First-principles data

[HSE06] MgHfN2(10-10) surface (space group R-3m, #166), 5.5 Å thick film (remark: doubtful: it includes the strain energy of another functional's geometry): surface energy = 3.5 J/m^2